DFT results

[r2SCAN meta-GGA] Li1 O4 Pd2 (I4₁/amd) (remark: the magnetic order is undecided): net magnetic moment = 0.00 μB per atom
[r2SCAN meta-GGA] lithium ditungstate (P2₁/c): density = 5.95 g/cm³, energy above competing phases = 32 meV/atom, cohesive energy = 5.90 eV/atom